hybrid DFT (HSE06) gives RuAlGa [Fdd2, #43] (remark: doubtful: two programs disagree under PBEsol) an energy of mixing from RuAl2 and RuGa2 in the Fddd structure of -17.26 meV/atom.